formula  space group  system  theory  remark  result
3C-SiC  No. 216  substitutional Zn on the Si site, lowest-energy configuration for each charge state  DD-r2SCAN  not checked against measurements  isotropic principal value of the elastic dipole (positive if it expands the crystal) (charge -2, Fermi level at the valence band top) 8.7 eV
Nb  Im-3m  Mo on Nb's site next to a vacancy of Nb, in the lowest form on its migration path  DFT-PBEsol  a rival form or path lies close; this method missed its lab check  isotropic principal value of the elastic dipole (positive if it expands the crystal) -11.7 eV
B3 AlAs  -  Al on the As site, lowest-energy configuration for each charge state  DFT-r2SCAN  not checked against measurements  isotropic principal value of the elastic dipole (positive if it expands the crystal) (charge +1, Fermi level at the valence band top) 5.1 eV
Au  No. 225  B interstitial defect, in the energetically most favorable arrangement on its migration route  DFT-r2SCAN  the same calculation in PBEsol missed its lab check  isotropic principal value of the elastic dipole (positive if it expands the crystal) 9.8 eV
rock-salt TiC  No. 225  substitutional Cd on the Ti site  DFT-PBEsol  not checked against measurements  isotropic principal value of the elastic dipole (positive if it expands the crystal) 11.0 eV
α-Al  -  He interstitial defect, in the energetically most favorable arrangement on its migration route  RPBE  a rival form or path lies close; the same calculation in PBEsol missed its lab check  isotropic principal value of the elastic dipole (positive if it expands the crystal) 7.2 eV
Ag  Fm-3m  Ta on Ag's site  RPBE  the same calculation in PBEsol missed its lab check  isotropic principal value of the elastic dipole (positive if it expands the crystal) -0.9 eV
rock-salt MgO  -  H interstitial defect, lowest-energy configuration for each charge state  DFT-HSE06  not checked against measurements  isotropic principal value of the elastic dipole (positive if it expands the crystal) (charge -1, Fermi level at the valence band top) 11.8 eV
fluorite-type CoSi₂  No. 225  substitutional Zn on the Co site  DFT-r2SCAN  not checked against measurements  isotropic principal value of the elastic dipole (positive if it expands the crystal) 8.6 eV
rock-salt ZrN  Fm-3m  Sb on Zr's site  RPBE  not checked against measurements  isotropic principal value of the elastic dipole (positive if it expands the crystal) 8.9 eV
NiSi2  Fm-3m  S on Ni's site  RPBE  not checked against measurements  isotropic principal value of the elastic dipole (positive if it expands the crystal) 11.1 eV
rock-salt TiN  No. 225  substitutional C on the N site  RPBE  not checked against measurements  isotropic principal value of the elastic dipole (positive if it expands the crystal) 1.9 eV
B2 NiAl  -  substitutional Sc on the Ni site  DFT-r2SCAN  not checked against measurements  isotropic principal value of the elastic dipole (positive if it expands the crystal) 15.7 eV
zinc-blende SiGe  F-43m  interstitial Hf, an ordered alloy, in the lowest form on its migration path  DFT-r2SCAN  not checked against measurements  isotropic principal value of the elastic dipole (positive if it expands the crystal) (charge +1, Fermi level at the valence band top) 9.1 eV
W  No. 229  substitutional Au  RPBE  the same calculation in PBEsol missed its lab check  isotropic principal value of the elastic dipole (positive if it expands the crystal) 3.3 eV
diamond cubic Si  No. 227  substitutional Os, lowest-energy configuration for each charge state  DD-r2SCAN  -  isotropic principal value of the elastic dipole (positive if it expands the crystal) (charge 0) -1.1 eV
cubic TaC  -  substitutional F on the C site  RPBE  not checked against measurements  isotropic principal value of the elastic dipole (positive if it expands the crystal) 11.6 eV
cubic diamond (C)  -  substitutional In, lowest-energy configuration for each charge state  DFT-HSE06  -  isotropic principal value of the elastic dipole (positive if it expands the crystal) (charge -1, Fermi level at the valence band top) 47.8 eV
fluorite CaF₂  -  interstitial F, lowest-energy configuration for each charge state  DFT-r2SCAN  not checked against measurements  isotropic principal value of the elastic dipole (positive if it expands the crystal) (charge -1, Fermi level at the valence band top) 4.7 eV
B2 RuAl  Pm-3m  Ni on Al's site  RPBE  not checked against measurements  isotropic principal value of the elastic dipole (positive if it expands the crystal) -2.6 eV
Cu  Fm-3m  Ga on Cu's site  DFT-r2SCAN  the same calculation in PBEsol missed its lab check  isotropic principal value of the elastic dipole (positive if it expands the crystal) 3.0 eV
diamond-cubic Ge  -  substitutional In, lowest-energy configuration for each charge state  DD-r2SCAN  -  isotropic principal value of the elastic dipole (positive if it expands the crystal) (charge -1, Fermi level at the valence band top) 5.2 eV
fcc Rh  -  C interstitial defect, in the energetically most favorable arrangement on its migration route  DFT-PBEsol  this method missed its lab check  isotropic principal value of the elastic dipole (positive if it expands the crystal) 14.5 eV
zinc-blende GaAs  F-43m  As on Ga's site, in its lowest form at each charge  DD-r2SCAN  -  isotropic principal value of the elastic dipole (positive if it expands the crystal) (charge +1, Fermi level at the valence band top) 4.0 eV
fcc Ir  -  substitutional W  RPBE  the same calculation in PBEsol missed its lab check  isotropic principal value of the elastic dipole (positive if it expands the crystal) 2.8 eV
L12 Al₃Sc  -  substitutional Sb on the Al site  DFT-r2SCAN  not checked against measurements  isotropic principal value of the elastic dipole (positive if it expands the crystal) 4.6 eV
zinc-blende GaP  -  Na interstitial defect, in the energetically most favorable arrangement on its migration route  DFT-PBEsol  a rival form or path lies close; not checked against measurements  isotropic principal value of the elastic dipole (positive if it expands the crystal) (charge +1, Fermi level at the valence band top) 8.4 eV
Ni  Fm-3m  Pt on Ni's site  DFT-PBEsol  the same calculation in RPBE missed its lab check  isotropic principal value of the elastic dipole (positive if it expands the crystal) 8.1 eV
Mo  No. 229  substitutional Pd  DFT-PBEsol  this method missed its lab check  isotropic principal value of the elastic dipole (positive if it expands the crystal) -1.1 eV
Ta  No. 229  substitutional Zn  RPBE  the same calculation in PBEsol missed its lab check  isotropic principal value of the elastic dipole (positive if it expands the crystal) -3.3 eV